First-principles data

r2SCAN+U predicts that the (110) surface of orthorhombic Sr<sub>3</sub>Co<sub>2</sub>O<sub>5</sub>Cl<sub>2</sub> (Imm2, No. 44) (Cl termination above Sr, from the bulk band edges) has a CBM depth below vacuum of 3.47 eV.

hybrid DFT (HSE06) predicts that the (01-18) surface of rhombohedral InGaAsP (R3m, No. 160) (InP termination above GaAs, from the bulk band edges) has a CBM depth below vacuum of 4.25 eV.

DFT (r2SCAN) gives the (001) surface of orthorhombic Ca<sub>3</sub>InP<sub>3</sub> (Pnma, No. 62) (Ca termination above Ca and P, from the bulk band edges) a CBM depth below vacuum of 1.47 eV.

hybrid DFT (HSE06) gives the (10-1) surface of monoclinic Ba<sub>2</sub>GeSe<sub>2</sub>S<sub>2</sub> (P2<sub>1</sub>/m, No. 11) (Ba termination above S, from the bulk band edges) a CBM depth below vacuum of 1.79 eV.

hybrid DFT (HSE06) gives the (001) surface of InBF4 (Pnma) (ending in F over F and In, from the bulk band edges) a CBM depth below vacuum of 2.14 eV.

hybrid DFT (HSE06) gives the (110) surface of tetragonal Cu<sub>2</sub>InGaSe<sub>4</sub> (I-4, No. 82) (CuInSe<sub>2</sub> termination above Se, from the bulk band edges) a CBM depth below vacuum of 4.55 eV.

r2SCAN+U predicts that the (111) surface of orthorhombic K<sub>2</sub>NaFeO<sub>3</sub> (Cmme, No. 67) (K termination above O, from the bulk band edges) has a CBM depth below vacuum of -0.03 eV.

hybrid DFT (HSE06) gives the (001) surface of orthorhombic Dy<sub>2</sub>ZrS<sub>5</sub> (Pnma, No. 62) (S termination above 3 S, from the bulk band edges) (remark: 4f levels left out) a CBM depth below vacuum of 4.61 eV.